DFT results

crystal, symmetry, system, functional, result
ScNb2O6, P2_1, -, PBEsol, cell volume per atom 11.8 Å³ per atom
MnCo4Ga3, Pmmm, (100) in-plane biaxial strain of +0.8%, N12, magnetization M 0.57 μ_B/atom
Co3CuAl3, R3m, -, HSE06, magnetization M 0.72 μ_B/atom
RuCo8, I4/mmm, -, MACE-MPA-0 (machine-learned potential), elastic stiffness constant C44 141.6 GPa; ν_VRH 0.276; polycrystalline longitudinal elastic wave velocity vl 6.061 km/s; polycrystalline transverse sound velocity 3.374 km/s; Debye temperature ΘD from the average sound velocity 498.4 K